First-principles data

Formula & Symmetry & Method & Remark & Result \\
\hline
hexagonal Br$_{2}$CsI & P6$_{3}$/mmc & PBEsol & - & directionally averaged hole effective mass (harmonic mean) 1.811 m₀; C$_{11}$ 8.38 GPa; C$_{12}$ 6.18 GPa; C$_{13}$ 5.75 GPa; C$_{33}$ 9.59 GPa \\
rhombohedral Bi$_{6}$O$_{8}$S & R$\bar{3}$ & PBEsol & doubtful & directionally averaged hole effective mass (harmonic mean) 1.647 m₀ \\